Crystal & System & Method & Remark & 0 K thermochemical threshold energy [eV] \\
\hline
gas-phase ion-pair formation e⁻ + Y(NMe2)2(OH) → Y(NMe2)(OH)⁺ + NMe2⁻ + e⁻ & - & ωB97M-V//ωB97X-D3(BJ) & not checked against measurements & 8.35 \\
gas-phase dissociative ionization e⁻ + BMe2(CH2SiMe3) → BMe(CH2SiMe3)⁺ + CH3 + 2 e⁻ & - & CCSD(T)//ωB97X-D3(BJ) & not checked against measurements & 9.90 \\
the gas-phase dissociative electron attachment e⁻ + LaCp2H → LaCpH + Cp⁻ & - & ωB97M-V//ωB97X-D3(BJ) & not checked against measurements & 2.68 \\
the gas-phase dissociative ionization e⁻ + PtCpMe3 → PtMe3 + Cp⁺ + 2 e⁻ & - & B2GP-PLYP-D3(BJ)//ωB97X-D3(BJ) & not checked against measurements & 11.66 \\
gas-phase dissociative electron attachment e⁻ + S(NHMe)(NEtMe) → S(NHMe)⁻ + NEtMe & - & CCSD(T)//ωB97X-D3(BJ) & not checked against measurements & 1.01 \\
the gas-phase dissociative ionization e⁻ + Sn(tBu)(NMe2) → Sn(tBu) + NMe2⁺ (rearranged) + 2 e⁻ & - & PBE0-D3(BJ)//ωB97X-D3(BJ) & not checked against measurements & 8.43 \\
the gas-phase ion-pair formation e⁻ + Co(EtCp)(OH) → Co(EtCp)⁺ + OH⁻ + e⁻ & - & ωB97M-V//ωB97X-D3(BJ) & not checked against measurements & 9.04 \\
gas-phase ion-pair formation e⁻ + ScH(OiPr)2 → ScH(OiPr)⁺ + OiPr⁻ + e⁻ & - & PBE0-D3(BJ)//ωB97X-D3(BJ) & not checked against measurements & 9.26 \\
gas-phase dissociative ionization e⁻ + BMe2(tBu) → BMe(tBu)⁺ + CH3 + 2 e⁻ & - & PBE0-D3(BJ)//ωB97X-D3(BJ) & not checked against measurements & 10.07 \\
the gas-phase dissociative ionization e⁻ + Co(acac)(C2H4) → Co(acac)⁺ + C2H4 + 2 e⁻ & acac: acetylacetonato & ωB97M-V//ωB97X-D3(BJ) & not checked against measurements & 8.17 \\
dissociative ionization of gaseous TaF5(NH3) to TaF5⁺ + NH3 + 2e⁻ by electron impact & - & CCSD(T)//ωB97X-D3(BJ) & not checked against measurements & 14.76 \\
the gas-phase dissociative electron attachment e⁻ + NbF3Cl2 → NbF3Cl + Cl⁻ & - & CCSD(T)//ωB97X-D3(BJ) & not checked against measurements & -0.07 \\
the gas-phase dissociative ionization e⁻ + As(OH)(OiPr)2 → As(OiPr)2 + OH⁺ + 2 e⁻ & - & B2GP-PLYP-D3(BJ)//ωB97X-D3(BJ) & not checked against measurements & 16.78 \\
dissociative ionization of the gas-phase pyridine adduct MoCl5·py by electron impact into MoCl4·py⁺, neutral Cl and 2 electrons & py: pyridine & r2SCAN-D4//ωB97X-D3(BJ) & not checked against measurements & 9.88 \\
gas-phase dissociative electron attachment e⁻ + Si(OMe)3(dmp) → Si(OMe)3⁻ + dmp & dmp: 3-dimethylaminopropyl & PBE0-D3(BJ)//ωB97X-D3(BJ) & not checked against measurements & 2.54 \\
the gas-phase ion-pair formation e⁻ + Hf(NMe2)3(OAc) → Hf(NMe2)2(OAc)⁺ + NMe2⁻ + e⁻ & - & B2GP-PLYP-D3(BJ)//ωB97X-D3(BJ) & not checked against measurements & 8.61 \\